Calculated properties

Compound  Symmetry  Theory  Shortest Ca–N distance [Å]  Shortest Ca–Pd distance [Å]
Ca4PdN2  Cmcm  r2SCAN  2.40  2.87